Simulation summary

## NiPtSi$_2$ (110) surface (space group Pmc2$_1$)
r2SCAN meta-GGA results
energy of adsorption of H$_2$O (r²SCAN meta-GGA): -0.65 eV
energy of adsorption of NH$_3$ (r²SCAN meta-GGA): -1.27 eV
H$_2$O adsorption energy minus NH$_3$ adsorption energy with the r2SCAN meta-GGA functional: 0.617 eV

## SrRu$_2$P$_2$ (001) surface (space group I4/mmm)
r2SCAN meta-GGA results
energy of adsorption of H$_2$O (r²SCAN meta-GGA): -0.88 eV
energy of adsorption of NH$_3$ (r²SCAN meta-GGA): -0.71 eV
H$_2$O adsorption energy minus NH$_3$ adsorption energy with the r2SCAN meta-GGA functional: -0.168 eV

## Ni3RhAl4 (space group P4/mmm)
r2SCAN meta-GGA results
energy of adsorption of H$_2$O (r²SCAN meta-GGA): -0.57 eV
energy of adsorption of NH$_3$ (r²SCAN meta-GGA): -0.89 eV
H$_2$O adsorption energy minus NH$_3$ adsorption energy with the r2SCAN meta-GGA functional: 0.324 eV